Simulation summary

## aminated (001) facet of monoclinic HfO2 with bridge sites occupied by NH2 at 3.8 groups/nm² and OH at 3.8 groups/nm², reaction O-H* + Ru(tmm)(CO)3 → O-Ru(CO)3(tmm·H)* (Ru(tmm)(CO)3 = tricarbonyl(trimethylenemethane)ruthenium), supercell area 1.06 nm², p_gas = 10 Pa
transition-state theory on optB88-vdW//r2SCAN+rVV10 results
remark: r2SCAN+rVV10 missed its lab check on sticking probabilities; a lower path may exist; a lower, reacted state exists; crowded by its periodic images; the slab has a lower form; with estimated vibrations
decadic logarithm of the rate coefficient in s⁻¹ for reaction out of the adsorbed state at 250 °C: -9.5

## bare Ru(0001), HfCl4 adsorbed on a full inhibitor layer of butyltrihydroxysilane (bound by Si(nBu)(OH)3 → SiC4H11O3* + ½ H2; 5.1 per nm²), 1.57 nm² cell
transition-state theory on optB88-vdW//r2SCAN+rVV10 results
remark: not checked against measurements; with estimated vibrations
decadic logarithm of the molecular desorption rate constant in s⁻¹ at 150 °C: 12.0
decadic logarithm of the molecular desorption rate constant in s⁻¹ at 250 °C: 12.9

## non-crystalline SiO2 with 4.1 surface OH groups per square nanometer, tetrakis(dimethylamido)hafnium adsorbed on a full inhibitor layer of octylphosphonic acid (bound by OctPO3H2 + OH* → PC8H18O3* + H2O; 4.1 per nm²), less one molecule per cell,, 1.45 nm² surface unit cell
ωB97M-V//r2SCAN+rVV10 results
remark: not checked against measurements; one patch of a glass that a learned potential made; the reference layer relaxed to a lower form; the slab has a lower form
energy of molecular adsorption, with negative values meaning bound: -0.97 eV

## W(110) surface covered by half a monolayer of oxygen on triply coordinated sites in a (2×1) pattern, tricarbonyl(trimethylenemethane)ruthenium adsorbed on a full inhibitor layer of (dimethylamino)trimethylsilane (bound by SiMe3(NMe2) → SiC3H9* + C2H6N*; 1.2 per nm²), 1.70 nm² surface unit cell
transition-state theory on r2SCAN+rVV10 results
remark: not checked against measurements; the inhibitors move aside, over an unknown barrier; with estimated vibrations
molecular desorption activation energy from the local Arrhenius slope at 250 °C: 0.87 eV
log10 of the attempt frequency for molecular desorption in s⁻¹ at 250 °C: 19.6
decadic logarithm of the molecular desorption rate constant in s⁻¹ at 150 °C: 9.3
decadic logarithm of the molecular desorption rate constant in s⁻¹ at 250 °C: 11.3
decadic logarithm of the molecular desorption rate constant in s⁻¹ at 350 °C: 12.6